An O atom (bonded to 2 In and 1 Ga; 3.84 Å from the defect) at an O vacancy holding one H (charge -1; as H on metal; the missing O was bonded to 1 In, 1 Ga and 1 Zn; nearest metals Zn at 1.6 Å, Ga at 2.1 Å, In at 2.7 Å, In at 3.6 Å and In at 3.7 Å) in InGaZnO4 (amorphous, low density, 5.24 g/cm³) was studied in HSE06 on r2SCAN geometries (remark: such values missed their lab check; a learned potential made the glass; metals trap two of the electrons, and in HSE06 such forms are almost never as stable as charge +1; includes a lasting rearrangement of the glass), where its quadrupole coupling C_Q of ¹⁷O equals 5.23 MHz.
Within transition-state theory on optB88-vdW//r2SCAN+rVV10, the reaction OctPO3H2 → C8H18O3P* + H* (by C-H scission; OctPO3H2 = octylphosphonic acid) on bare Cu(111) (1.48 nm² cell, gas at 10 Pa) (remark: r2SCAN+rVV10 missed its lab check on sticking probabilities; crowded by its periodic images; with estimated vibrations) is found to have a log10 of the rate constant of the reaction from the adsorbed state in s⁻¹ (250 °C) of -2.2.
Within transition-state theory on rev-vdW-DF2//r2SCAN+rVV10, the reaction O-H* + Si2H6 → O-SiH2(SiH3)* + H2 on OH-terminated amorphous SiO2 (4.1 OH nm⁻²) (10 Pa gas pressure, 1.45 nm² cell) (remark: not checked against measurements; one patch of a glass that a learned potential made; the slab has a lower form) is found to have a log10 of the rate constant of desorption of the gaseous product in s⁻¹ (250 °C) of 12.5.
initially bare InP(110), after adsorbing 12.2 Cl per nm² (1.47 nm² cell) was studied in r2SCAN+rVV10 (remark: a rebuilt layer, which a real surface needn't reach; from a provisional projection), where its mean Cl-In ICOHP (added Cl bonded to 2 In) equals -3.24 eV and its mean Cl-In bond order ICOBI (added Cl bonded to 2 In) equals 0.44.